HISS predicts that missing O atom near the interface of amorphous HfO2 with amorphous InGaZn4O7 (mixed Hf/Zn coordination (2 Hf, 1 Zn), 0.2 Å inside a-HfO2 from interface 1) (remark: one site in one model; one charge is only metastable; includes a wider rearrangement of the stack; not converged with the cell's size; the same calculation in HSE06 missed its lab check) has a transition level above valence band of amorphous InGaZn4O7 (+1/0) of 4.39 eV.
TASK gives missing O atom near the interface of amorphous Al2O3 with amorphous InGaZn4O7 (distance to interface 1 = 2.2 Å, in a-InGaZn4O7, Zn coordination number 4) (remark: one site in one model; a metastable level in HSE06; the glass itself may hold the carrier; the same calculation in HSE06 missed its lab check) a transition level above valence band of amorphous InGaZn4O7 (+1/0) of 0.60 eV.